RPBE run on a single Mo adatom on Co(10-10) (remark: the saddle is unconfirmed; functionals disagree on its spin) finished: adatom–Co bond length (shortest) at the lowest-barrier diffusion transition state = 2.19 Å, height h at the TS of the most favorable hop, above the top atom of the clean surface = 1.28 Å, Bader charge at the transition state for the most favourable hop = 0.33 e, absolute Hirshfeld spin moment of the adatom at the saddle point of the easiest hop = 1.41 μB